Simulation summary

| Crystal | System | Theory | Remark | Initial-state oxygen 1s core-electron binding energy minus its mean value in the film without defects [eV] | Initial-state chemical shift of the O 1s XPS binding energy from the same atom's defect-free value [eV] |
|---|---|---|---|---|---|
| amorphous In-Ga-Zn-O (In:Ga:Zn = 3:2:1) | O atom (bonded to 2 In and 1 Ga; 3.17 Å from the defect) at interstitial H (charge +1; as a hydroxyl; nearest metals Ga at 2.2 Å, Ga at 2.4 Å, Zn at 2.5 Å, In at 3.0 Å and In at 3.0 Å) | r2SCAN | not checked against measurements; a learned potential made the glass; without the cell's charged background, about 0.2 eV higher per unit of positive charge; with the core hole its sign may differ | 0.29 | -0.05 |